Simulation summary

When wurtzite GaN with 4.17% Ca and 4.17% Si on the cation sublattice (unstressed, disorder represented by a single Ga44Ca2Si2N48 quasirandom cell) is calculated with r2SCAN+rVV10 (remark: the same calculation in HSE06 missed its lab check), the calculated E_g (counting any defect levels) is 2.29 eV. We ran rev-vdW-DF2//r2SCAN+rVV10 on the etch step (*O)2SiF2 + HF(g) → (*O)SiF3 + *OH (HF breaking the Si-O back bond, with a neighbouring group of the surface as the proton's relay; once the site has reacted with 1 HF) on α-cristobalite SiO2(101) with 4.9 Q3 silanols per nm² (periodic surface cell, 1.63 nm² in area) (remark: not checked against measurements) and found that its initial-state adsorption energy E_ads (negative values indicate binding) is -0.55 eV and its energy of the product relative to the separated reactants is -0.42 eV.